Within RPBE ΔSCF on r2SCAN+rVV10 geometries, an N atom (bonded to 4 Mo of the surface) of reacted NF3 (split into N (on Mo) and 3 × F (on Mo)) on bare Mo(110) (coverage 0.89 per nm²) (remark: its lab check passed, but had no case like this; other products may be lower) is found to have a core-level N 1s binding energy (from the Fermi level, calibrated to one measured line) of 396.69 eV. Within HSE06 on r2SCAN geometries, a Zn atom (bonded to 5 O; to 4 O without the defect; 2.65 Å from the defect) at interstitial H (charge -1; as a hydroxyl; nearest metals Zn at 2.5 Å, Zn at 2.6 Å, In at 2.7 Å, In at 2.8 Å and Zn at 2.9 Å) in In-Ga-Zn oxide (amorphous, 1:1:4 metal atomic ratio) (remark: such values missed their lab check; a learned potential made the glass; it may ionize in a larger cell; metals trap two of the electrons, and in HSE06 such forms are almost never as stable as charge +1) is found to have a quadrupole coupling C_Q of ⁶⁷Zn of -22.8 MHz. Within RPBE, Al occupying the Ni sublattice at the Σ9 (221)[11̄0] symmetric tilt boundary of CsCl-structured NiAl (solute coverage 1.35 atoms/nm²) (remark: not checked against measurements; a lower structure may exist) is found to have a segregation energy from the same sort of site in bulk NiAl (negative if bound) (most stable site) of -1.12 eV. Within ωB97X-D3(BJ), the pre-reaction complex of the gas-phase protolysis MoO₂Cl₂ + CH₃OH → MoO₂(CH₃O)Cl + HCl (calculated as a singlet) is found to have a H-Cl distance (bond that the reaction forms) of 2.59 Å and a H-Cl Mayer bond order (bond that the reaction forms) of 0.00.